{"compound": "Sr4HfO6", "space_group": "R-3c, No. 167", "method": "DFT (r2SCAN)", "average phonon frequency of the Sr atoms [cm^-1]": 140, "average phonon frequency of the Hf atoms [cm^-1]": 161, "average phonon frequency of the O atoms [cm^-1]": 356}
{"compound": "Ca3Ce2ZrN6", "space_group": "C2/m, No. 12", "system": "temperature: 600 K", "method": "DFT (r2SCAN)", "50% thermal conductivity accumulation frequency [cm^-1]": 70, "90% thermal conductivity accumulation frequency [cm^-1]": 218}
{"compound": "Bi2TeI", "space_group": "R-3m, No. 166", "system": "mobile electrons", "method": "HSE06+SOC", "Seebeck coefficient (1e+18 cm⁻³ doping, 600 K) [μV K⁻¹]": 11, "Seebeck coefficient (1e+19 cm⁻³ doping, 600 K) [μV K⁻¹]": 9, "Seebeck coefficient (1e+20 cm⁻³ doping, 600 K) [μV K⁻¹]": -12, "Seebeck coefficient (1e+21 cm⁻³ doping, 600 K) [μV K⁻¹]": -39}
{"compound": "K4BeAs2", "space_group": "R-3m, No. 166", "method": "r2SCAN+SOC", "remark": "The undoped crystal's own electrons and holes change the coefficient by 10 μV/K or more up to 10¹⁸ per cm³ at 900 K, and the second set's often at heavier doping and lower temperature too. Those values hang on the gap, and on giving electrons and holes the same relaxation time. r2SCAN usually makes a gap too narrow. HSE06 gives these bands a gap of 1.55 eV; The holes are so heavy that they may hop rather than move in bands, which the calculation assumes", "Seebeck coefficient at zero doping and T = 900 K [μV K⁻¹]": -675}
{"compound": "huntite-type YGa3(BO3)4", "method": "DFT (r2SCAN)", "Kurtz–Perry effective second-harmonic generation coefficient dKP [pm/V]": 1.42, "largest nonlinear optical coefficient d with fundamental and second harmonic polarised in the same direction [pm/V]": 2.05, "nonlinear optical Miller delta δM [pm/V]": 0.113}
{"compound": "Cu2MgSiTe3S", "space_group": "Cm, No. 8", "system": "valence-band holes", "method": "r2SCAN+SOC", "remark": "The undoped crystal's own electrons and holes change the coefficient by 10 μV/K or more up to 10¹⁸ per cm³ at 900 K, and the second set's often at heavier doping and lower temperature too. Those values hang on the gap, and on giving electrons and holes the same relaxation time. r2SCAN usually makes a gap too narrow. HSE06 gives these bands a gap of 1.62 eV", "maximum power factor divided by relaxation time at 300 K [×10¹⁰ W/(m K² s)]": 11, "maximum power factor divided by relaxation time at 600 K [×10¹⁰ W/(m K² s)]": 37, "maximum power factor divided by relaxation time at 900 K [×10¹⁰ W/(m K² s)]": 59}
{"compound": "Ta4C3", "space_group": "R3m", "method": "PBEsol+SOC", "phonon energy at 50% accumulation of the 77 K electrical resistivity [meV]": 16}
{"compound": "Tl2Zr3OF12", "space_group": "R-3m, No. 166", "system": "temperature: 300 K", "method": "DFT (r2SCAN)", "median heat-carrier MFP [nm]": 1.9, "median vg (heat carriers) [km/s]": 1.2, "median τph (heat carriers) [ps]": 1.4}
{"compound": "EuSnTeO6", "space_group": "P312", "method": "DFT (r2SCAN)", "remark": "without LO-TO splitting", "highest Γ-point phonon frequency [cm^-1]": 613}
{"compound": "AsTeSe", "space_group": "C2/m", "system": "holes", "method": "r2SCAN+SOC", "remark": "The undoped crystal's own electrons and holes change the coefficient by 10 μV/K or more up to 10¹⁹ per cm³ at 600 K and up to 10¹⁹ at 900 K, and the second set's often at heavier doping and lower temperature too. Those values hang on the gap, and on giving electrons and holes the same relaxation time. r2SCAN usually makes a gap too narrow. HSE06 gives these bands a gap of 0.43 eV", "Seebeck coefficient (1e+18 cm⁻³ doping, 600 K) [μV K⁻¹]": 150, "Seebeck coefficient (1e+19 cm⁻³ doping, 600 K) [μV K⁻¹]": 285, "Seebeck coefficient (1e+20 cm⁻³ doping, 600 K) [μV K⁻¹]": 190, "Seebeck coefficient (1e+21 cm⁻³ doping, 600 K) [μV K⁻¹]": 56}
{"compound": "BiTaF8", "space_group": "P21/m", "system": "electrons", "method": "HSE06+SOC", "Seebeck coefficient (1e+18 cm⁻³ doping, 900 K) [μV K⁻¹]": -760, "Seebeck coefficient (1e+19 cm⁻³ doping, 900 K) [μV K⁻¹]": -562, "Seebeck coefficient (1e+20 cm⁻³ doping, 900 K) [μV K⁻¹]": -364, "Seebeck coefficient (1e+21 cm⁻³ doping, 900 K) [μV K⁻¹]": -167}
{"compound": "SrV2O6", "space_group": "P-31m", "system": "electrons", "method": "r2SCAN+SOC", "Seebeck coefficient (1e+18 cm⁻³ doping, 900 K) [μV K⁻¹]": -794, "Seebeck coefficient (1e+19 cm⁻³ doping, 900 K) [μV K⁻¹]": -596, "Seebeck coefficient (1e+20 cm⁻³ doping, 900 K) [μV K⁻¹]": -398, "Seebeck coefficient (1e+21 cm⁻³ doping, 900 K) [μV K⁻¹]": -199}
{"compound": "MgHfN2", "space_group": "I41/amd, No. 141", "system": "valence-band holes", "method": "r2SCAN+SOC", "peak thermoelectric power factor per relaxation time at 300 K for a thermopower magnitude of 100 μV/K or more [×10¹⁰ W/(m K² s)]": 6.1, "peak thermoelectric power factor per relaxation time at 600 K for a thermopower magnitude of 100 μV/K or more [×10¹⁰ W/(m K² s)]": 27}
{"compound": "Ba2GeAs2", "space_group": "P21/c, No. 14", "system": "temperature: 600 K", "method": "r2SCAN+rVV10", "50% thermal conductivity accumulation frequency [cm^-1]": 33, "90% thermal conductivity accumulation frequency [cm^-1]": 77}
{"compound": "MgGeF6", "space_group": "Fm-3m, No. 225", "method": "DFT (r2SCAN)", "remark": "has imaginary modes; without LO-TO splitting", "highest Γ-point phonon frequency [cm^-1]": 705}
{"compound": "CaNi2F6", "space_group": "P-31m", "method": "r2SCAN+U", "phonon contribution to the Helmholtz free energy (T = 50 K) [meV per atom]": 51, "phonon contribution to the Helmholtz free energy (T = 100 K) [meV per atom]": 49, "phonon contribution to the Helmholtz free energy (T = 200 K) [meV per atom]": 38, "phonon contribution to the Helmholtz free energy (T = 298 K) [meV per atom]": 19, "phonon contribution to the Helmholtz free energy (T = 600 K) [meV per atom]": -80, "phonon contribution to the Helmholtz free energy (T = 1000 K) [meV per atom]": -269}
{"compound": "Mg4MnSe5", "space_group": "Cm, No. 8", "method": "r2SCAN+rVV10 and HSE06", "wavenumber ν̃ of the most intense IR line [cm^-1]": 277, "integrated molar absorption coefficient of the strongest IR band [km/mol]": 710, "sum of IR intensities [km/mol]": 2595, "highest polar longitudinal optical phonon frequency [cm^-1]": 341}
{"compound": "tetragonal CsN3", "space_group": "I4/mcm, No. 140", "system": "mobile electrons", "method": "HSE06+SOC", "maximum power factor divided by relaxation time at 300 K [×10¹⁰ W/(m K² s)]": 18, "maximum power factor divided by relaxation time at 600 K [×10¹⁰ W/(m K² s)]": 46, "maximum power factor divided by relaxation time at 900 K [×10¹⁰ W/(m K² s)]": 72}
{"compound": "Sr3Ca3As4P2", "space_group": "P-62m, No. 189", "system": "mobile electrons", "method": "r2SCAN+SOC", "remark": "The undoped crystal's own electrons and holes change the coefficient by 10 μV/K or more up to 10¹⁸ per cm³ at 600 K and up to 10¹⁹ at 900 K, and the second set's often at heavier doping and lower temperature too. Those values hang on the gap, and on giving electrons and holes the same relaxation time. r2SCAN usually makes a gap too narrow. HSE06 gives these bands a gap of 0.65 eV", "maximum power factor divided by relaxation time at 300 K [×10¹⁰ W/(m K² s)]": 17, "maximum power factor divided by relaxation time at 600 K [×10¹⁰ W/(m K² s)]": 49, "maximum power factor divided by relaxation time at 900 K [×10¹⁰ W/(m K² s)]": 85}
{"compound": "Ni(SCN)2", "space_group": "C2/m, No. 12", "method": "r2SCAN+rVV10 and HSE06", "highest polar longitudinal optical phonon frequency [cm^-1]": 2214}
{"compound": "Bi10Te3", "space_group": "R-3m, No. 166", "method": "r2SCAN+rVV10", "Bi root mean square displacement (1D RMSD) at 298 K [Å]": 0.126, "Te root mean square displacement (1D RMSD) at 298 K [Å]": 0.109}
{"compound": "Bi3Se4Br", "space_group": "C2/m, No. 12", "system": "temperature: 600 K", "method": "r2SCAN+rVV10", "median speed of heat-carrying phonons along the highest-κ direction [km/s]": 0.95, "median heat-carrier lifetime in the most thermally conductive direction [ps]": 3.4}
{"compound": "Rb2CuVS4", "space_group": "Fddd, No. 70", "system": "temperature: 600 K", "method": "r2SCAN+rVV10", "lattice thermal conductivity along the a axis within a single 100 nm grain [W/m·K]": 1.1, "lattice thermal conductivity along the b axis within a single 100 nm grain [W/m·K]": 0.41, "lattice thermal conductivity along the c axis within a single 100 nm grain [W/m·K]": 0.30}
{"compound": "PtSe4", "space_group": "P21/c", "system": "electrons", "method": "r2SCAN+SOC", "remark": "The undoped crystal's own electrons and holes change the coefficient by 10 μV/K or more up to 10²¹ per cm³ at 300 K, up to 10²¹ at 600 K and up to 10²¹ at 900 K, and the second set's often at heavier doping and lower temperature too. Those values hang on the overlap, and on giving electrons and holes the same relaxation time. r2SCAN can close a real gap. HSE06 gives these bands no gap", "Seebeck coefficient (1e+18 cm⁻³ doping, 900 K) [μV K⁻¹]": -13, "Seebeck coefficient (1e+19 cm⁻³ doping, 900 K) [μV K⁻¹]": -13, "Seebeck coefficient (1e+20 cm⁻³ doping, 900 K) [μV K⁻¹]": -16, "Seebeck coefficient (1e+21 cm⁻³ doping, 900 K) [μV K⁻¹]": -33}